{"formula": "Ag8InGa2", "sg": "C2/m", "xc": "r2SCAN", "spectral width of the indefinite-permittivity range [eV]": 0.00, "average imaginary part of the interband relative permittivity (800–2500 nm)": 40}
{"formula": "HfTa5Nb6", "sg": "Immm", "xc": "r2SCAN", "enthalpy of formation [eV/atom]": 0.03}